* Br atom elimination from CHF2Br upon gas-phase electron capture to leave the CHF2⁻ anion: ωB97M-V//ωB97X-D3(BJ) (remark: not checked against measurements) thermochemical onset at 0 K 2.17 eV
* zinc-blende BP, Na(i) defect, q = +1, no scattering by free electrons or holes: HSE06 (partly with r²SCAN force constants) + T-matrix and Boltzmann transport (remark: the same calculation in r2SCAN missed its lab check on dopants that give free carriers) phonon thermal conductivity at 300 K and a defect density of 1 × 10¹⁷ cm⁻³ 535 W m⁻¹ K⁻¹, lattice thermal conductivity (LTC) with 1 × 10^18 defects/cm^3 at T = 300 K 526 W m⁻¹ K⁻¹, 300 K lattice thermal conductivity at a defect density of 1E19 cm-3 459 W m⁻¹ K⁻¹, lattice thermal conductivity at 300 K for a defect concentration of 1 × 10²⁰ cm⁻³ 263 W m⁻¹ K⁻¹, phonon thermal conductivity at 300 K and a defect density of 1 × 10²¹ cm⁻³ 104 W m⁻¹ K⁻¹
* Pca2₁ Hf0.5Zr0.5O2 with 6.25% Sc on cation sites, compensated by vacancies on 1.56% of O sites, Hf15Zr15Sc2O63 SQS (one configuration), (111) film strained biaxially by +2%, collective polarization reversal with role reversal of polar and spacer layers: DFT-r2SCAN (remark: not checked against measurements) ferroelectric switching barrier 31.3 meV per formula unit, total energy change on polarization reversal with the dopant configuration frozen 3.2 meV per formula unit, spontaneous polarisation along c, taken as half the switched charge 42.2 μC cm⁻²
* V_Se in free-standing monolayer GeSe (puckered): DFT-HSE06 (remark: an unsure charge correction; such values missed their lab check) trap level E_t − E_v (+2/+1) -0.30 eV, trap depth E_c − E_t (+2/+1) 2.21 eV, charge-state transition energy E(+2/+1) on the absolute vacuum scale -5.42 eV, trap level E_t − E_v (-1/-2) 1.52 eV, trap depth E_c − E_t (-1/-2) 0.38 eV, charge-state transition energy E(-1/-2) on the absolute vacuum scale -3.59 eV
* rocksalt SrO/BaO (110) superlattice, 1/1 periodicity in cation planes, stress-free P4mm structure, pseudocubic frame with a ≤ b: DFT-PBEsol (remark: the same calculation in PBEsol on the r2SCAN+rVV10 structure missed its lab check) high-frequency dielectric constant along a 4.13, optical dielectric constant along the b axis 4.13, clamped-ion dielectric constant in the c direction 4.10
* gas-phase ligand exchange WH2Cp2 + AlCl3 → WHCp2Cl + AlHCl2: PW6B95-D3(BJ)//ωB97X-D3(BJ) (remark: not checked against measurements; the saddle lies below the separated products) enthalpy barrier at 298 K with respect to the free reactants on the singlet potential energy surface 23.4 kJ/mol
* the reaction Ti(CH3)Cl3* + H* → TiCl3* + CH4* on Si-terminated C49-TiSi2(021) (axes a < c < b): RPBE//rev-vdW-DF2 (remark: a lower minimum lies just before the saddle; DFT didn't follow the whole path) E_a relative to separately adsorbed reactants 0.93 eV
* bare Ru(0001), Hf(NO3)4 adsorbed on a full inhibitor layer of acetic acid (bound by AcOH → C2H3O2* + ½ H2; 7.6 per nm²), 1.57 nm² cell: optB88-vdW//r²SCAN+rVV10 (remark: not checked against measurements; the adsorbed precursor is ionized, so this holds only at about one per cell) adsorption energy of the intact molecule, negative when bound -1.07 eV
* 4H-SiC (space group #186), Mg(i) defect, 4H structure, charge state +2, defect density 1e20 cm^-3, 300 K, BTE-RTA, electron-phonon scattering not included: PBEsol (partly with r²SCAN force constants) + T-matrix and Boltzmann transport (remark: the same calculation in r2SCAN missed its lab check on dopants that give free carriers; the defect's scattering is probably a little low; from a small supercell, whose images affect the defect strongly) frequency below which phonons contribute 50% of κ_L 3.7 THz, phonon mean-free-path threshold below which 50% of heat conduction occurs 1000 nm
* a single Al adatom on bare tetragonal W2N(001), of the β-Mo2N type, unreacted with the surface: RPBE (remark: the same calculation in r2SCAN+rVV10 missed its lab check; the surface is metastable, as it has a lower form) E_bind vs. free atom (> 0 if bound) 3.63 eV
* hydroxylated β-Ga2O3(010), with 5.8 terminal OH and 5.8 bridging OH per nm², band of the O-H stretch of hydrogen-bonded OH bonded to two Ga (the 2nd highest in wavenumber of 4 such; 2 modes per cell), 1.4 nm² cell: r²SCAN+rVV10 (remark: such values missed their lab check in r2SCAN+rVV10; noisy force constants) intensity-weighted band centre (harmonic) 3301 1/cm, harmonic vibrational frequency upon H-to-D isotopic substitution 2405 1/cm
* amorphous In-Zn mixed oxide with a molar In-to-Zn ratio of 5:1, In atom (bonded to 6 O; 3.87 Å from the defect) at an O vacancy holding one H (charge +1; as H on metal; the missing O was bonded to 4 In; nearest metals In at 2.2 Å, In at 2.3 Å, In at 2.5 Å, In at 2.7 Å and Zn at 2.9 Å): DFT-r2SCAN (remark: not checked against measurements; a learned potential made the glass; without the cell's charged background, about 0.2 eV higher per unit of positive charge; with the core hole its sign may differ) ΔE_B(In 1s, initial state) with respect to the pristine-film In average -0.06 eV, initial-state chemical shift of the In 1s XPS binding energy from the same atom's defect-free value -0.17 eV
* t-phase Hf0.5Zr0.5O2 (P42/nmc) with 6.25% Y (cation-site basis) and 1.56% compensating O vacancies (O-site basis), ε_xx = ε_yy = -3% referred to the polar phase's (001) plane, this phase's own lowest-energy orientation, one SQS realization, Hf15Zr15Y2O63: DFT-PBEsol (remark: not checked against measurements) shortest edge length of the pseudo-cubic unit cell 4.898 angstrom, middle pseudocubic lattice parameter 5.096 angstrom, pseudocubic long-axis length 5.205 angstrom
* C (space group #227), Au(C) defect: r²SCAN with HSE06 band edges (remark: such peaks were too low in GaN) luminescence peak if a centre of charge +1 captures an electron radiatively 3.31 eV
* hydroxylated α-cristobalite SiO2(101) with 4.9 single silanols per nm², reaction O-Mg(C5H5)* + NH3 → O-Mg(NH2)* + CpH (co-reactant's ligand exchange; following O-H* + MgCp2 → O-Mg(C5H5)* + CpH; the grafted Mg is bonded to one O and one OH of the surface), surface supercell of 1.63 nm²: transition-state theory on rev-vdW-DF2//r²SCAN+rVV10 (remark: r2SCAN+rVV10 missed its lab check on barriers) log10 of the reaction rate per free site in s⁻¹ from the gas at 1 Torr and 200 °C 0.1, log10 of the reaction rate per free site in s⁻¹ from the gas at 1 Torr and 300 °C 0.5, log10 of the reaction rate per free site in s⁻¹ from the gas at 1 Torr and 400 °C 0.7, log₁₀ of the first-order rate constant for reaction from the adsorbed state, in s⁻¹, at 100 °C -2.4, log₁₀ of the first-order rate constant for reaction from the adsorbed state, in s⁻¹, at 200 °C 0.8, log₁₀ of the first-order rate constant for reaction from the adsorbed state, in s⁻¹, at 300 °C 2.9
* amorphous indium gallium zinc oxide with an atomic ratio of In:Ga:Zn = 1:2:1, O atom (bonded to 1 In and 2 Ga; 2.83 Å from the defect) at an O vacancy holding one H (charge +1; as H on metal; the missing O was bonded to 1 In, 2 Ga and 1 Zn; nearest metals Ga at 1.8 Å, In at 2.0 Å, Ga at 2.5 Å, Zn at 2.6 Å and Ga at 3.7 Å): DFT-r2SCAN (remark: not checked against measurements; a learned potential made the glass; without the cell's charged background, about 0.2 eV higher per unit of positive charge; with the core hole its sign may differ) ΔE_B(O 1s, initial state) with respect to the pristine-film O average -0.23 eV, initial-state chemical shift of the O 1s XPS binding energy from the same atom's defect-free value 0.12 eV